Computed values

## hexagonal CaCdGe (P$\bar{6}$2m)
MACE-MPA-0 (machine-learned potential) results
volume per atom: 23.4 Å³ per atom